formula, system, theory, remark, result
Si-terminated TiSi(210) (lattice constants b < c < a) with adsorbed SiH3I, -, detailed balance with unit sticking on r²SCAN+rVV10//rev-vdW-DF2, the same calculation in rev-vdW-DF2 missed its lab check on binding energies, log10(k_des/s⁻¹) at 200 °C -2.1; log10(k_des/s⁻¹) at 300 °C 1.2; log10(k_des/s⁻¹) at 400 °C 3.5
reaction H2O* + Cl* → HCl* + OH* on Mo/Si-terminated tetragonal MoSi2(110), -, harmonic transition-state theory on RPBE//rev-vdW-DF2, -, "log10(kf/s⁻¹) at 200 °C, per site at unit coverages 1.9; log10(kf/s⁻¹) at 300 °C, per site at unit coverages 3.7; log10(kf/s⁻¹) at 400 °C, per site at unit coverages 4.9; log10(k_rev/s⁻¹) at 300 °C, per site at unit coverages 11.6"
"substrate-free HfO2 film 8 cation layers thick, cut parallel to the (112) plane of the tetragonal P42/nmc crystal", "indices w.r.t. 3.6×3.6×5.2 Å cell, O swapped for 2 Cl on both sides, 1× per side per 36 Å²", r²SCAN+rVV10, the same calculation in HSE06 missed its lab check; it may have no barrier to the lower form; only metastable; the k-mesh can miss a band edge, ionisation energy I from bulk Ev (mean of top and bottom faces) 9.55 eV
CCHCHCHC* on Si-terminated Mo3Si(110), -, rev-vdW-DF2, -, net Bader charge of the adsorbate -2.24 e; ΔΦ upon adsorption (1 adsorbate per 1.35 nm²) -0.32 eV; highest harmonic vibrational frequency of the adsorbate 3077 cm-1
"Ru(0001)-p(2×2)-O (θ = 1/4, hcp sites)", "surface Ru atom (bonded to 9 Ru, and to 2 C of the adsorbate; 1.1 Å below the adsorbate-free surface's top heavy atom; one of 2 alike) beside reacted PhSH (split into C6H5S (on O and Ru) and H (on Ru)), adsorbed at an areal density of 0.99/nm²", RPBE ΔSCF on r²SCAN+rVV10 geometries, "its lab check passed, but had no case like this; other products may be lower", Ru 3d5/2 core-level binding energy relative to EF (calibrated against one experimental peak) 279.65 eV; Ru 3d5/2 chemical shift referenced to the substrate's own Ru 3d5/2 line -0.35 eV
pre-reaction complex of the gas-phase ligand exchange Rh(CH2CHCH2)(CO)2 + BH3 → RhH(CO)2 + BH2CH2CHCH2, multiplicity: singlet, ωB97X-D3(BJ), -, "entropy difference ΔS vs. free reactants (298 K, 1 bar) -143.4 J/(mol K); d(Rh–B) of the additional bond between the reactants 2.41 angstrom; Mayer bond order of the additional Rh–B bond between the two reactants 0.38; overall charge on the first reactant's atoms by Hirshfeld (stockholder) partitioning 0.32 e"
gaseous CuCl(vtms), name: chloro(vinyltrimethylsilane)copper, PBE0-D3(BJ)//ωB97X-D3(BJ), not checked against measurements; the double hybrid and the other functionals disagree, IE_v 9.03 eV; IE_ad (rearranged cation structure) 8.60 eV
(111)-stacked superlattice of perovskite-structured SrTiO3 and CaZrO3, "2 and 2 cation planes in turn, stress-free, space group R3", GGA-PBEsol, not checked against measurements, "ω_min of the optical phonons at Γ (40-atom cell, nonanalytic term excluded) 77 cm-1; ω_max(Γ) (optical modes, 40-atom cell, no LO-TO splitting) 811 cm-1"
Zn-for-Sn substitution in a freestanding 1T-phase SnSe2 monolayer, -, HSE, a charge is only barely stable, most positive thermodynamically stable charge 2 e; lowest stable charge state -2 e
"surface reaction CH3C(O)CHCCH2_ads → CH3CCHCCH2_ads + O_ads on Al3Sc(111), Al/Sc termination", -, RPBE//rev-vdW-DF2, not checked against measurements, "energy change of the surface reaction, each species adsorbed on its own -1.24 eV"
amorphous InGaZnO4 of low density (5.24 g/cm³), "12 O atoms (those within 4 Å of the defect) at an O vacancy (charge +2; the missing O was bonded to 2 In and 2 Zn; nearest metals In at 2.4 Å, Zn at 2.4 Å, Zn at 2.5 Å, In at 2.7 Å and Ga at 3.4 Å)", r²SCAN, "not checked against measurements; a learned potential made the glass; without the cell's charged background, about 0.2 eV higher per unit of positive charge", average initial-state O 1s core-level binding energy shift relative to the same atoms in the defect-free structure 0.28 eV
am-Al2O3 with a surface OH concentration of 7.2 per nm², "C atom (bonded to 3 H and S) of intact adsorbed MeSH, adsorbed at an areal density of 0.90/nm²", PBEsol ΔSCF on r²SCAN+rVV10 geometries, "not checked against measurements; one small patch, and a learned potential made the glass; the surface is metastable, as it has a lower form", core-level C 1s binding-energy shift (relative to C bonded to 3 H and S in gaseous MeSH) -0.61 eV
β-Ga2O3 (C2/m) with Ti on 4.17% of the Ga sites (1.6×10²¹ cm⁻³), "periodic array of neutral dopants, site beside 6 O, at the undoped r2SCAN lattice, site symmetry m", r²SCAN, not checked against measurements, mean Δa/a0 (free cell) 0.211 %; lattice strain along a if the cell were freed 0.122 %; lattice strain along b if the cell were freed 0.341 %; lattice strain normal to a and b if the cell were freed 0.170 %; lattice strain Δa/a0 normalised by the number of dopant atoms per unit volume 1.33 Å3; calculated lattice-strain contribution to the doping-induced band gap change -0.050 eV
zinc-blende InP, "Gd substituting for In, electrically neutral", HSE06 (partly with r²SCAN force constants) + T-matrix and Boltzmann transport, the same calculation in r2SCAN missed its lab check, "κ_lat(300 K) at a defect concentration of 1×10¹⁷ cm⁻³ 71.0 W m-1 K-1; κph (T = 300 K, n_def = 1 × 10¹⁸ cm⁻³) 65.8 W m-1 K-1; phonon contribution to the thermal conductivity at 300 K with 1 × 10¹⁹ defects per cm³ 47.5 W m-1 K-1; phononic thermal conductivity at 300 K with 1 × 10²⁰ defects per cubic centimeter 26.8 W m-1 K-1; lattice part of the thermal conductivity at 300 K with 1 × 10²¹ defects per cm³ 11.9 W m-1 K-1"
"m-ZrO2 (-101) slab in vacuum (P21/c, 12 cation layers)", unpassivated, r²SCAN+rVV10, not checked against measurements, bond length averaged over cation layer 1 as counted from each of the two surfaces 2.045 angstrom; bond length averaged over cation layer 2 as counted from each of the two surfaces 2.140 angstrom; bond length averaged over cation layer 3 as counted from each of the two surfaces 2.162 angstrom; bond length averaged over cation layer 4 as counted from each of the two surfaces 2.142 angstrom; bond length averaged over cation layer 5 as counted from each of the two surfaces 2.143 angstrom; bond length averaged over cation layer 6 as counted from each of the two surfaces 2.144 angstrom
Mg impurity at the Σ7 (321)[-111] symmetric tilt grain boundary of face-centered cubic Cu, "Cu substitutional site, 3.0 Å off the boundary plane, 1 solute/0.96 nm²", r²SCAN, this method missed its lab check, segregation energy relative to a substitutional site in bulk Cu (negative = favorable segregation) -0.16 eV